- Li4CoCuIn2 in R3m, no. 160, biaxially strained by -0.75% in the (11-20) plane: MACE-MPA-0 (machine-learned potential) strain-induced change in total energy 0.605 meV per atom, ⟨σ∥⟩ (tension positive) -0.845 GPa
- Li5PS4Cl2 in Amm2, no. 38, +1.5% axial strain along [010] at fixed cross-section: PBE strain-induced change in total energy 0.656 meV per atom, uniaxial tensile stress (negative in compression) 0.746 GPa